First-principles data

A pair made of hafnium-site niobium and a native oxygen interstitial in monoclinic HfO2 (space group P2_1/c) (charge -2, spin 1/2, about C1 symmetry, nucleus: Hf with 7 O at 2.03 to 2.33 Å, 3.41 Å from the atom with the most spin) was studied in DFT-HSE06 (remark: hardly checked against measurements for such a metal; the isotropic part lacks core polarization), where its smallest-magnitude principal value of the ¹⁷⁷Hf hyperfine tensor equals 9.06 MHz, its ¹⁷⁷Hf principal hyperfine coupling constant (middle by magnitude) equals 9.80 MHz and its principal component of A(¹⁷⁷Hf) with the largest absolute value equals 10.6 MHz.